Formula, Space group, Case, Theory, Remark, Result
Sn_Ir defect 0.8 Å beneath the Si-terminated (011) surface of IrSi, -, "axes b < a < c, Sn relaxes off the site", r²SCAN+rVV10 on rescaled rev-vdW-DF2 geometries, the same calculation in rev-vdW-DF2 missed its lab check on pure metals, Sn-for-Ir substitution energy vs. α-Sn(s) and Ir(s) 0.43 eV
Zn(C₂H₅)F* → Zn(C₂H₅)* + F* on Ir(111), -, -, rev-vdW-DF2, this method puts whole depositions too far uphill, "reaction energy relative to isolated adsorbed species, without coadsorbate interactions 0.19 eV"
amorphous HfO₂ film surface with an areal OH density of 6.7/nm², -, "tetrakis(tert-butoxo)hafnium adsorbed on a full inhibitor layer of trimethoxy(propyl)silane (bound by Si(nPr)(OMe)3 + H* → SiC5H13O2* + CH4O; 2.5 per nm²), 1.19 nm² cell", transition-state theory on r²SCAN+rVV10, not checked against measurements; crowded by its periodic images; one patch of a glass that a learned potential made; with estimated vibrations, "lg(k_des/s⁻¹), molecular desorption, T = 150 °C 11.2"
Al3Ir, P63/mmc, Al-Ir divacancy, RPBE, "the same calculation in r2SCAN missed its lab check on diffusion in compounds; a lower path may exist; the crystal distorts easily, so it may depend on the cell", Em in the basal plane 2.75 eV
"CH₃CH₂CHC(ads) → CH₃CHCHC(ads) + H(ads) on TiSi(210) (Si termination, b < c < a setting)", -, -, harmonic transition-state theory on RPBE//rev-vdW-DF2, -, "log10(kf/s⁻¹) at 200 °C 8.8; log10(kf/s⁻¹) at 300 °C 9.5; log10(kf/s⁻¹) at 400 °C 9.9; log10(k_rev/s⁻¹) at 300 °C, per site at unit coverages 9.6"
YAG (Y3Al5O12), Ia-3d, Mo on Y's site, HSE06, -, "Mo–O nearest-neighbour bond length for charge -1 2.25 Å; Δr(Mo) from the lattice site, q = -1 0.01 Å"
gas-phase reaction Mo(nPr)F5 → MoF5 + nPr, -, -, a collision-limit estimate on CCSD(T)//PBE0-D3(BJ), not checked against measurements, upper limit of log10 k∞ (k∞ in s⁻¹) at 200 °C 7.5; upper limit of log10 k∞ (k∞ in s⁻¹) at 300 °C 9.8; upper limit of log10 k∞ (k∞ in s⁻¹) at 400 °C 11.3
"CO adsorbed on the O-precovered (12.1 nm⁻²), Si-terminated (112) surface of tetragonal MoSi₂", -, 1.24 nm² cell, r²SCAN+rVV10//rev-vdW-DF2, the same calculation in rev-vdW-DF2 missed its lab check on clean surfaces; the surface itself rearranges; the layer has a lower arrangement that the search missed; may include a further rebuilding of the surface, "chemisorption or physisorption energy (negative if bound) -1.12 eV; change in adsorbate binding energy from the clean surface (positive = weakened, negative = strengthened) -0.41 eV"
amorphous Si₃N₄ with surface densities of 4.3 NH₂ and 4.3 NH per nm², -, "reaction [C2H3O2]* + Hf(NEtMe)4 → NEtMe* + [C2H3O2]Hf(NEtMe)3 (Hf(NEtMe)4 = tetrakis(ethylmethylamido)hafnium) at a full inhibitor layer of acetic acid (bound by AcOH + NH2* → C2H3O2* + NH3; 4.3 per nm²), less one molecule per cell,, 1.16 nm² cell", ωB97M-V//r²SCAN+rVV10, "not checked against measurements; crowded by its periodic images; from a constrained structure, not a true saddle; its edge-sharing tetrahedra may be unusually reactive; one patch of a glass that a learned potential made; the slab has a lower form", "ETS − EIS, with the adsorbed state as initial state (IS) 2.00 eV"
"In-Ga-Zn oxide (amorphous, 4:2:3 metal atomic ratio)", -, "O atom (bonded to 3 In and 1 Ga; 3.54 Å from the defect) at interstitial H (charge +1; as a hydroxyl; nearest metals Zn at 2.5 Å, Zn at 2.5 Å, In at 2.5 Å, Ga at 2.8 Å and Ga at 2.8 Å)", HSE06 on r²SCAN geometries, such values missed their lab check; a learned potential made the glass, ¹⁷O quadrupolar coupling constant C_Q -2.37 MHz
β-gallium(III) oxide, -, "hydrogen interstitial neighboring an oxygen interstitial (Hᵢ–Oᵢ), charge +1, at a 3-fold site of O, C1 symmetry, local vibrational mode: the 3rd highest of 4, mainly a stretch of O-O", HSE06 at r²SCAN's lattice, "its lab check passed, but had no case like this", "harmonic mode frequency ω (80-site supercell, Brillouin zone sampled at one point) 1130 cm^-1"
the gas-phase dissociative ionization e⁻ + BH2Br → BHBr + H⁺ + 2 e⁻, -, -, B2GP-PLYP-D3(BJ)//ωB97X-D3(BJ), not checked against measurements, thermodynamic threshold energy at 0 K 17.94 eV
amorphous GaZnO_x (Ga/Zn = 1/1), -, "Zn atom (bonded to 4 O at 1.94 to 2.21 Å), defect-free, quenched sample 1", r2SCAN, such values missed their lab check; a learned potential made the glass, C_Q (e²qQ/h) of ⁶⁷Zn 29.2 MHz; quadrupole asymmetry parameter η 0.02
an O vacancy in amorphous In-Ga oxide (In:Ga = 2:1), -, 180-atom sample no. 7, r2SCAN, a learned potential made the glass; not checked against measurements; corrected for the glass's own relaxation, "long-range migration barrier from the lowest-energy site, charge state +2 1.24 eV"
amorphous InGaZnO4 of low density (5.53 g/cm³), -, "O atom (neighbours Ga at 1.88 Å (which has 4 O), In at 2.12 Å (5 O), In at 2.18 Å (5 O); 2.89 Å from the defect) at an O vacancy (charge +2; the missing O was bonded to 3 In; nearest metals In at 2.3 Å, In at 2.4 Å, In at 3.0 Å, Ga at 3.5 Å and In at 3.6 Å)", r²SCAN with half a core hole, such values missed their lab check; a learned potential made the glass; includes a lasting rearrangement of the glass, O K-edge absorption onset shift relative to the same atom without the defect -0.68 eV; O K-edge absorption centroid shift relative to the same atom without the defect -0.09 eV
clean ruthenium (0001) surface, -, "reaction W(CO)5* → W(CO)4* + CO* (further dissociation; following W(CO)6 → W(CO)5* + CO*; the grafted W is bonded to four Ru of the surface), 1.01 nm² cell", rev-vdW-DF2//r²SCAN+rVV10, not checked against measurements; the saddle may be that of another motion, "Ea (relative to an intermediate) 0.32 eV; ΔE‡_rev 0.07 eV; overall activation energy, largest rise from any state to a later one 0.32 eV"